Calculated properties

According to r2SCAN molecular dynamics, one impact of a neutral 25 eV H atom on bare (110) face of Mo (incident along the normal, on a line that passes 0.87 Å from Mo at the top and 0.84 Å from Mo 2.1 Å below the top, slab at 0 K) (remark: the slab is thin for this impact; one trajectory, not a mean; leaves out the loss to the electrons, which may be larger) has a largest depth attained by H along the inward normal from the uppermost host atom (negative above it) of 10.28 Å.